{"formula": "Ca3SiO", "sg": "Imma", "case": "Ir substituting for Ca (10-fold site), 1 in 18", "xc": "r2SCAN meta-GGA", "cell spin magnetic moment [μ_B]": 1.031, "highest spin magnetic moment among all atomic sites [μ_B]": 0.380}
{"formula": "Cu6MnSe8W", "sg": "P-4m2", "case": "Se-site As (As(Se)) (next to 3 Cu and 1 Mn), on 1 of 16 sublattice sites", "xc": "DFT (PBEsol)", "cell spin magnetic moment [μ_B]": 5, "highest spin magnetic moment among all atomic sites [μ_B]": 2.901}
{"formula": "Cl6Rb2Te", "sg": "I4/m", "case": "Te-site Sb (Sb(Te)), on 1 of 4 sublattice sites", "xc": "PBEsol+D3", "cell spin magnetic moment [μ_B]": 0.996, "highest spin magnetic moment among all atomic sites [μ_B]": 0.192}
{"formula": "GdO4Ta", "sg": "P2/c", "case": "Ta-site Mo (Mo(Ta)), 25% Mo-doped", "xc": "OFR2", "cell spin magnetic moment [μ_B]": 29, "highest spin magnetic moment among all atomic sites [μ_B]": 6.660}
{"formula": "La2O7Si2", "sg": "C2/m", "case": "O-site F (F(O)) (site 1 of 3), on 1 of 21 sublattice sites", "xc": "r2SCAN+D3(BJ)-ATM", "cell spin magnetic moment [μ_B]": 1, "highest spin magnetic moment among all atomic sites [μ_B]": 0.126}
{"formula": "HfSiO4", "sg": "I41/amd", "case": "Mn substituting for Hf, 1 in 6", "xc": "DFT (PBEsol)", "cell spin magnetic moment [μ_B]": 3, "highest spin magnetic moment among all atomic sites [μ_B]": 3.149}
{"formula": "Pd3ZnO6", "sg": "Cmmm", "case": "neutral Pd vacancy (4-fold site), 40-atom cell", "xc": "DFT (PBEsol)", "remark": "doubtful: the moment doesn't fit the electron count, so bands are partly filled on this k-mesh", "cell spin magnetic moment [μ_B]": 1.893, "highest spin magnetic moment among all atomic sites [μ_B]": 0.240}
{"formula": "AsFeK", "sg": "P4/nmm", "case": "Fe-site Cu (Cu(Fe)), on 1 of 8 sublattice sites", "xc": "mBEEF", "remark": "doubtful", "cell spin magnetic moment [μ_B]": 13.14, "highest spin magnetic moment among all atomic sites [μ_B]": 2.267}
{"formula": "Al2NP", "sg": "P3m1", "case": "neutral N vacancy (V(N)) (site 2 of 2), 32 atoms/cell", "xc": "PBE0-1/3", "remark": "doubtful", "cell spin magnetic moment [μ_B]": 0.500, "highest spin magnetic moment among all atomic sites [μ_B]": 0.047}
{"formula": "Cs2Sb", "sg": "Pnma", "case": "neutral Cs vacancy (11-fold site), 48-atom cell", "xc": "r2SCAN+rVV10", "cell spin magnetic moment [μ_B]": 0.992}
{"formula": "AlIn6P5Sb2", "sg": "R3m", "case": "P-site S (S(P)) (site 2 of 5), 5% S-doped", "xc": "r2SCAN+rVV10", "remark": "doubtful", "cell spin magnetic moment [μ_B]": 0.185, "highest spin magnetic moment among all atomic sites [μ_B]": 0.019}
{"formula": "BNbO4", "sg": "F-43m", "case": "O-site N (N(O)), on 1 of 16 sublattice sites", "xc": "r2SCAN meta-GGA", "cell spin magnetic moment [μ_B]": 1, "highest spin magnetic moment among all atomic sites [μ_B]": 0.506}
{"formula": "Br3KSr", "sg": "R-3", "case": "neutral Br vacancy (V(Br)), 30 atoms/cell", "xc": "DFT (PBEsol)", "cell spin magnetic moment [μ_B]": 1, "highest spin magnetic moment among all atomic sites [μ_B]": 0.056}
{"formula": "BGaO4Pb", "sg": "Pnma", "case": "neutral Ga vacancy (V(Ga)), 28 atoms/cell", "xc": "SOGGA", "cell spin magnetic moment [μ_B]": 2.997, "highest spin magnetic moment among all atomic sites [μ_B]": 0.483}
{"formula": "Ga2O4V", "sg": "Imma", "case": "neutral O interstitial (O(i)), 28 atoms/cell", "xc": "HISS", "cell spin magnetic moment [μ_B]": 0.000, "highest spin magnetic moment among all atomic sites [μ_B]": 2.322}
{"formula": "Al4O7Sr", "sg": "C2/c", "case": "Al-site Te (Te(Al)) (site 1 of 2), on 1 of 8 sublattice sites", "xc": "DFT-LDA", "cell spin magnetic moment [μ_B]": 1.001, "highest spin magnetic moment among all atomic sites [μ_B]": 0.336}